Task: estimate the PBEsol result for rhombohedral Sn3PbC2Ge2 in R3m, no. 160.
Answer: density 7.026 g/cm³, mean distance to the nearest neighbour 2.333 Å, lattice constant a 3.490 Å, lattice constant c 49.24 Å, mean distance from Pb to its nearest neighbour 2.465 Å and mean distance from Sn to its nearest neighbour 2.148 Å

Q: What does LDA give for trigonal HfWCN in P31m, no. 157?
A: The density is 14.94 g/cm³, the mean distance to the nearest neighbour is 2.190 Å, the lattice constant a is 5.110 Å, the lattice constant c is 5.725 Å, the mean distance from N to its 6 nearest neighbours is 2.227 Å and the mean distance from C to its 6 nearest neighbours is 2.226 Å.

Q: What does PBE give for trigonal Sr3Zr2NbO9 in P-3m1, no. 164?
A: The density is 5.341 g/cm³, the mean distance to the nearest neighbour is 2.219 Å, the lattice constant a is 5.849 Å, the lattice constant c is 7.160 Å, the mean distance from Nb to its 6 nearest neighbours is 2.021 Å and the mean distance from Zr to its 6 nearest neighbours is 2.091 Å.

Q: What does PBEsol give for Al3GaSb2As2 in Cmm2?
A: The density is 4.360 g/cm³, the mean distance to the nearest neighbour is 2.528 Å, the lattice constant a is 8.363 Å, the lattice constant b is 8.365 Å, the lattice constant c is 5.924 Å and the mean distance from Sb to its 4 nearest neighbours is 2.628 Å.

Task: estimate the PBEsol result for tetragonal ordered SnPbSe1.5S0.5 in I4/mmm, no. 139.
Answer: density 7.133 g/cm³, mean distance to the nearest neighbour 2.963 Å, lattice constant a 5.981 Å, lattice constant c 11.99 Å, mean distance from Se to its 6 nearest neighbours 3.002 Å and mean distance from S to its 6 nearest neighbours 2.966 Å

Q: What does PBE give for orthorhombic TiRuGe2O8 in Imm2, no. 44?
A: The density is 5.663 g/cm³, the mean distance to the nearest neighbour is 1.921 Å, the lattice constant a is 6.405 Å, the lattice constant b is 6.420 Å, the lattice constant c is 6.021 Å and the mean distance from Ru to its 6 nearest neighbours is 1.987 Å.

Q: What does rev-vdW-DF2 give for Pt2Pd2Se6TeS in P1?
A: The density is 7.575 g/cm³, the mean distance to the nearest neighbour is 2.424 Å, the lattice constant a is 5.781 Å, the lattice constant b is 5.921 Å, the lattice constant c is 7.924 Å and the mean distance from S to its 3 nearest neighbours is 2.355 Å.

Task: estimate the r2SCAN result for orthorhombic ordered MgZnSn0.5Si0.5O4 in Imm2, no. 44.
Answer: density 5.126 g/cm³, mean distance to the nearest neighbour 1.870 Å, lattice constant a 5.891 Å, lattice constant b 5.959 Å, lattice constant c 8.383 Å and mean distance from Mg to its 6 nearest neighbours 2.090 Å

Q: What does PBE+D3(BJ) give for monoclinic AlGaCO in Pm, no. 6?
A: The density is 4.312 g/cm³, the mean distance to the nearest neighbour is 1.922 Å, the lattice constant a is 5.526 Å, the lattice constant b is 3.260 Å, the lattice constant c is 5.689 Å and the β of the conventional cell is 110.4 °.

Task: estimate the PBEsol result for tetragonal ordered Hf0.5Zr0.5SiO4 in I-4m2, no. 119.
Answer: density 5.796 g/cm³, mean distance to the nearest neighbour 1.713 Å, lattice constant a 6.599 Å, lattice constant c 5.972 Å, mean distance from Hf to its 8 nearest neighbours 2.185 Å and mean distance from Zr to its 8 nearest neighbours 2.194 Å

Q: What does PBE give for tetragonal Zr2CN in P4/mmm, no. 123?
A: The density is 6.871 g/cm³, the mean distance to the nearest neighbour is 2.326 Å, the mean distance from N to its 6 nearest neighbours is 2.327 Å and the mean distance from C to its 6 nearest neighbours is 2.327 Å.

Q: What does PBEsol give for CsHfBr3 in P63/mmc?
A: The density is 5.841 g/cm³, the mean distance to the nearest neighbour is 2.924 Å, the lattice constant a is 7.961 Å, the lattice constant c is 5.709 Å and the mean distance from Hf to its 8 nearest neighbours is 2.773 Å.

Task: estimate the PBE+D3(BJ) result for monoclinic BiSb3Se2Te2S2 in Cm, no. 8.
Answer: density 6.217 g/cm³, mean distance to the nearest neighbour 2.809 Å, lattice constant a 19.69 Å, lattice constant b 4.082 Å, lattice constant c 7.024 Å and β of the conventional cell 95.76 °

Q: What does r2SCAN give for orthorhombic ordered Sn0.75Si0.25O2 in Immm, no. 71?
A: The density is 6.435 g/cm³, the mean distance to the nearest neighbour is 1.901 Å, the lattice constant a is 6.151 Å, the lattice constant b is 6.546 Å, the lattice constant c is 6.565 Å and the mean distance from Sn to its 6 nearest neighbours is 2.055 Å.

Q: What does PBEsol give for monoclinic ScSiGeNbTe8 in Cm, no. 8?
A: The density is 6.373 g/cm³, the mean distance to the nearest neighbour is 2.703 Å, the lattice constant a is 15.88 Å, the lattice constant b is 3.836 Å, the lattice constant c is 10.78 Å and the β of the conventional cell is 90.34 °.

Q: What does r2SCAN give for SiGe7 in R3?
A: The density is 5.379 g/cm³, the mean distance to the nearest neighbour is 2.414 Å, the lattice constant a is 9.775 Å, the lattice constant c is 6.004 Å, the mean distance from Si to its 4 nearest neighbours is 2.434 Å and the mean distance from Ge to its 4 nearest neighbours is 2.478 Å.

Q: What does PBEsol give for trigonal Ge18SnC5 in P31m, no. 157?
A: The density is 5.622 g/cm³, the mean distance to the nearest neighbour is 2.181 Å, the lattice constant a is 6.426 Å, the lattice constant c is 12.27 Å, the mean distance from Sn to its 4 nearest neighbours is 2.594 Å and the mean distance from C to its 4 nearest neighbours is 2.127 Å.

Task: estimate the PBE result for cubic Al3BAs4 in P-43m, no. 215.
Answer: density 3.877 g/cm³, mean distance to the nearest neighbour 2.285 Å, lattice constant a 5.514 Å, mean distance from B to its 4 nearest neighbours 2.176 Å and mean distance from Al to its 4 nearest neighbours 2.466 Å

Q: What does PBE give for triclinic ordered BeSi0.5Ge0.5AsP in P1, no. 1?
A: The density is 3.688 g/cm³, the mean distance to the nearest neighbour is 2.246 Å, the lattice constant a is 7.485 Å, the lattice constant b is 7.489 Å, the lattice constant c is 7.489 Å and the mean distance from Ge to its 4 nearest neighbours is 2.417 Å.

Task: estimate the PBEsol result for tetragonal LaGe2TaO8 in I-4m2, no. 119.
Answer: density 6.511 g/cm³, mean distance to the nearest neighbour 1.843 Å, lattice constant a 6.969 Å, lattice constant c 6.230 Å and mean distance from Ge to its 4 nearest neighbours 1.767 Å

Q: What does r2SCAN give for BaSrHfTiO6 in Pmmm?
A: The density is 6.838 g/cm³, the mean distance to the nearest neighbour is 2.163 Å, the lattice constant a is 4.070 Å, the lattice constant b is 5.713 Å, the lattice constant c is 5.717 Å and the mean distance from Ti to its 6 nearest neighbours is 1.987 Å.

Q: What does PBE give for cubic Ca6N2BiSb in Fm-3m, no. 225?
A: The density is 4.243 g/cm³, the mean distance to the nearest neighbour is 2.650 Å, the lattice constant a is 9.789 Å, the mean distance from Bi to its 12 nearest neighbours is 3.461 Å and the mean distance from Sb to its 12 nearest neighbours is 3.461 Å.

Task: estimate the PBE result for orthorhombic YAl2N3 in Pmmm, no. 47.
Answer: density 4.696 g/cm³, mean distance to the nearest neighbour 2.155 Å, lattice constant a 3.090 Å, lattice constant b 4.521 Å, lattice constant c 9.359 Å and mean distance from Al to its 6 nearest neighbours 2.190 Å

Q: What does PBE give for rhombohedral Cu3VSeS3 in R3m, no. 160?
A: The density is 4.193 g/cm³, the mean distance to the nearest neighbour is 2.265 Å, the lattice constant a is 7.839 Å, the lattice constant c is 9.305 Å, the mean distance from S to its 4 nearest neighbours is 2.283 Å and the mean distance from Se to its 4 nearest neighbours is 2.422 Å.

Task: estimate the PBE result for orthorhombic ordered Al0.75In0.25P0.25As0.75 in Pmm2, no. 25.
Answer: density 3.877 g/cm³, mean distance to the nearest neighbour 2.454 Å, lattice constant a 4.095 Å, lattice constant b 8.166 Å, lattice constant c 5.783 Å and mean distance from In to its 4 nearest neighbours 2.607 Å

Q: What does PBE give for Mg2GeSiO6 in R3?
A: The density is 4.266 g/cm³, the mean distance to the nearest neighbour is 1.867 Å, the lattice constant a is 4.901 Å, the lattice constant c is 13.77 Å and the mean distance from Mg to its 3 nearest neighbours is 2.026 Å.

Task: estimate the PBE+D3(BJ) result for monoclinic ordered SnS1.5Te0.5 in P2_1/m, no. 11.
Answer: density 5.100 g/cm³, mean distance to the nearest neighbour 2.616 Å, lattice constant a 8.769 Å, lattice constant b 3.779 Å, lattice constant c 9.080 Å and β of the conventional cell 93.66 °

Q: What does PBE give for monoclinic ordered Ge0.5Sn1.5SiN4 in Pm, no. 6?
A: The density is 5.038 g/cm³, the mean distance to the nearest neighbour is 1.847 Å, the lattice constant a is 8.369 Å, the lattice constant b is 3.205 Å, the lattice constant c is 8.432 Å and the β of the conventional cell is 119.6 °.

Task: estimate the PBEsol result for MgLu2 in R32.
Answer: density 7.901 g/cm³, mean distance to the nearest neighbour 3.310 Å, lattice constant a 5.759 Å, lattice constant c 16.43 Å and mean distance from Lu to its 12 nearest neighbours 3.335 Å

Q: What does PBE give for MgCd3S4 in Pm-3m?
A: The density is 5.028 g/cm³, the mean distance to the nearest neighbour is 2.724 Å, the lattice constant a is 5.449 Å, the mean distance from Cd to its 6 nearest neighbours is 2.724 Å and the mean distance from Mg to its 6 nearest neighbours is 2.724 Å.

Q: What does r2SCAN give for byströmite (magnesium antimonate)?
A: The density is 5.987 g/cm³, the mean distance to the nearest neighbour is 1.991 Å, the lattice constant a is 4.668 Å, the lattice constant c is 9.264 Å and the mean distance from Sb to its 6 nearest neighbours is 1.989 Å.
As measured, it has a density of 5.7 g/cm³ (bystromite) and a = 4.63, c = 9.21 Å (trirutile).

Task: estimate the PBEsol result for rhombohedral Au9Cd3Sn2Pb in R3, no. 146.
Answer: density 13.50 g/cm³, mean distance to the nearest neighbour 2.771 Å, lattice constant a 7.954 Å, lattice constant c 17.20 Å, mean distance from Pb to its 11 nearest neighbours 3.119 Å and mean distance from Sn to its 11 nearest neighbours 3.082 Å